In2TeSe (space group Cm), sheet, 2 layers | PBE+D3(BJ) | cleavage energy E_cl 0.32 J m⁻²
MgTe (space group P6422), (10-10) facet, film thickness 10.3 Å | PET-OMAD-S (machine-learned potential) | γ_surf 0.38 J m⁻²
Sc2AlIn3N6 (space group C2/m), (010) facet, film thickness 4.8 Å | PET-MAD-S 1.6 (machine-learned potential) | γ_surf 2.25 J m⁻²
InGaAlN3 (space group Imm2), neutral vacancy on the indium sublattice, 30 atoms per supercell, pure elements as reference | PBEsol | E_form 5.85 eV
MgCu2O3 (space group Pmmn), (100) surface, 4.1 Å film | PBE | average nearest-neighbour interatomic distance 1.882 Å | vertical distance between the film's topmost and bottommost nuclei 2.309 Å | min. internuclear distance 1.831 Å
Ge7C (space group P-3m1), neutral germanium interstitial, 48-atom supercell | GFN1-xTB (tight binding) | DOS near E_F (about ±0.4 eV) 0.212 states/eV per atom
ordered Hf0.75Ti1.25N (space group Amm2) | PBE | DOS near E_F (about ±0.4 eV) 0.485 states/eV per atom
ZrCo2 (space group Fd-3m), neutral Co-on-Zr antisite, 24-atom cell | TPSS | DOS near E_F (about ±0.4 eV) 1.260 states/eV per atom | spin polarisation near the Fermi level -36.82 % | total spin moment per cell 12.56 μ_B | largest local spin magnetic moment μ_spin 1.335 μ_B
Bi2O2Se (space group I4/mmm), (100) surface, 7.7 Å film | PBE0 | electron affinity (EA) 2.78 eV
Ta2Co (space group I4/mcm), (101) surface, 3.9 Å film | PET-MAD-S 1.6 (machine-learned potential) | γ_surf 2.93 J m⁻²
ordered ZrSi0.5Ge0.5 (space group P21/m) | PET-OMAD-S (machine-learned potential) | bulk elastic modulus 131 GPa
NbW2CrP2 (space group P4mm), neutral W-on-Nb antisite, 24-atom cell, from the pure elements | MACE-MPA-0 (machine-learned potential) | E_form 0.79 eV
AgIn (space group P-6m2), (11-20) facet, film thickness 4.9 Å | WC | DOS near E_F (about ±0.2 eV) 0.593 states/eV per atom
ordered HfSn0.5Si0.5O4 (space group I-4m2), neutral vacancy on the tin sublattice, 48 atoms per supercell, pure elements as reference | PBEsol | E_form 10.08 eV
CuPt-type In0.5Ga0.5P, neutral vacancy on the phosphorus sublattice (next to 1 Ga and 3 In), 28-atom supercell | PBEsol | average outward displacement of the defect's nearest neighbors -0.228 Å | max. displacement of host atoms 0.457 Å
Na3Pb2 (space group C2/m), (110) facet, film thickness 15.2 Å | LDA (remark: doubtful) | DOS near E_F (about ±0.2 eV) 0.494 states/eV per atom